DFT results

Formula  Space group  Case  Functional  Remark  Result
YHSe$_{2}$  -  neutral $\mathrm{V_{Se}}$ (3-fold site) in a sheet, supercell size: 32 atoms, reference: pure elements  r2SCAN+D3(BJ)-ATM  -  E$_{f}$ 1.5 eV
Al₂Cu₂Co₂TiHf  P4̄m2, #115  neutral hafnium vacancy, 32-atom supercell, referenced to the pure elements  PBEsol  -  E$_{f}$ 1.9 eV
Rh$_{3}$Mg$_{2}$Ga  P4/mmm, tetragonal  -  HSE06  -  N(E) within ~0.4 eV of E$_{F}$ 0.288 states/eV per atom
MgAg$_{2}$SiS$_{4}$  I-42m, tetragonal  (100) slab, d$_{slab}$ = 13.7 Å  LDA  -  calculated E$_{g}$ 1.2 eV
YSc5P6  C2/m  (010) surface, 16.9 Å film  PBEsol  -  γ$_{surf}$ 1.7 J/m²
In$_{6}$Al$_{3}$GaP$_{4}$As$_{6}$  Pm, monoclinic  -  HSE06  -  mean nearest-neighbour (NN) distance of gallium for a coordination number of 4 2.494 angstrom; mean nearest-neighbour (NN) distance of aluminum for a coordination number of 4 2.475 angstrom
La$_{2}$FeZnC  P4/mmm, tetragonal  $\mathrm{In_{Zn}}$, 1 of 6 replaced  PBEsol  doubtful: the cells may be in different spin or electronic states, so their differences needn't come from the stated change  N(E) within ~0.4 eV of E$_{F}$ 0.709 states/eV per atom; total magnetization of the cell 0.089 μB; max. atomic spin moment m$_{s}$ 1.006 μB
6R-tantalum diselenide  R3m, rhombohedral  $\mathrm{P_{Se}}$ (site 4 of 4), x_P = 25%  HSE12  -  N(E) within ~0.4 eV of E$_{F}$ 0.291 states/eV per atom
Ni$_{9}$Pb$_{2}$Ge  P-3m1, trigonal  -  PET-OMat-S (machine-learned potential)  -  formation enthalpy 0.0 eV atom⁻¹
cobalt tellurite  Pnma, orthorhombic  (100) slab, d$_{slab}$ = 12.0 Å  r2SCAN  not the ground state  max. atomic spin moment m$_{s}$ 2.634 μB
BaCa3Co2Na2N2  Fmmm  -  SevenNet-0 (machine-learned potential)  -  average volume per atom 22 Å^3/atom
TiCo  Pm-3m  -  mBEEF  -  N(E) within ~0.4 eV of E$_{F}$ 0.620 states/eV per atom; DOS spin polarization near E$_{F}$ 54.12 %; max. atomic spin moment m$_{s}$ 1.317 μB
Mn$_{2}$Fe$_{4}$CoNi$_{4}$Pd  Pmm2, orthorhombic  -  HSE06  doubtful: it includes the strain energy of another functional's geometry  formation enthalpy -0.1 eV atom⁻¹
Mg$_{5}$Rh$_{4}$Ga$_{2}$  P-1, triclinic  -  PBEsol  -  formation enthalpy -0.5 eV atom⁻¹
Pt$_{5}$Zn$_{2}$Al  Pbam, orthorhombic  -  PET-OMat-S (machine-learned potential)  without LO-TO splitting  top zone-centre optical mode 323 cm^-1
K$_{3}$Na$_{3}$AsP$_{2}$H$_{3}$  R3, rhombohedral  -  mTASK  -  directional harmonic mean hole mass ⟨1/m$_{h}$*⟩⁻¹ 1.379 m_0